r2SCAN on HSE06 geometries predicts that an interstitial vanadium atom neighboring a substitutional Au dopant in Si (charge 0, spin 1, about C3v symmetry, nucleus: Si with 4 Si at 2.32 to 2.42 Å and 1 V at 2.51 Å, 2.51 Å from the atom with the most spin, mean of 3 alike) (remark: the isotropic part lacks core polarization) has an isotropic HFCC of ²⁹Si of 30.6 MHz and a ²⁹Si anisotropic HFCC A_aniso (A∥ = A_iso + 2A_aniso) of 1.90 MHz. r2SCAN on HSE06 geometries predicts that a Si monovacancy neighboring Si-site P in 3C-SiC (3C polytype, charge -1, spin 1, about Cs symmetry, nucleus: Si with 4 C at 1.82 to 1.91 Å, 3.67 Å from the atom with the most spin) (remark: the isotropic part lacks core polarization) has an isotropic HFCC of ²⁹Si of 12.2 MHz and a ²⁹Si anisotropic HFCC A_aniso (A∥ = A_iso + 2A_aniso) of 0.10 MHz. DD-PBE0 on HSE06 geometries gives Si-site Tc in α-quartz SiO2 in P3221, #154 (charge +1, spin 1, about C2 symmetry, nucleus: Si with 4 O at 1.59 to 1.67 Å, 3.21 Å from the atom with the most spin, mean of 2 alike) (remark: the isotropic part lacks core polarization) an isotropic HFCC of ²⁹Si of -6.18 MHz and a ²⁹Si anisotropic HFCC A_aniso (A∥ = A_iso + 2A_aniso) of -1.00 MHz.